* calcite-type GaBO₃ (No. 167), Zn substitutional on B, 1/8 substitution: r²SCAN net spin moment of the cell 1 μB, largest spin moment on one atom 0.190 μB
* Ga₃Al₃Sb₃BiAs₂ (No. 8): HSE (remark: doubtful: it includes the strain energy of another functional's geometry) energy of mixing from GaAlSbBi and GaAlSbAs in the R3m structure -1.288 meV/atom